triclinic Li2Ca4Si4O13 (P-1) by r²SCAN -> bulk modulus 86 GPa
rutile TiO2 by r²SCAN -> ε_elec from r2SCAN 6.94 [experiment: electronic permittivity = 7.37 (rutile, weighted mean over directions)]